Simulation summary

crystal	symmetry	method	result
cubic Ir<sub>2</sub>CoGa	Fm-3m, cubic	r2SCAN+SOC	orbital moments (spins along a, Ir) 0.021 μB; orbital moments (spins along a, Co) 0.089 μB
triclinic C<sub>22</sub>H<sub>40</sub>N<sub>10</sub>O<sub>8</sub>	P-1, triclinic	r2SCAN+rVV10 shifted to the HSE06 gap	onset of direct absorption at 1 per μm 4.91 eV; calculated onset above band gap 0.00 eV; onset of direct absorption at 10 per μm 4.93 eV; direct absorption at 589 nm 0.00 per μm; efficiency of an ideal solar cell 0.5 μm thick by direct absorption 0.0 %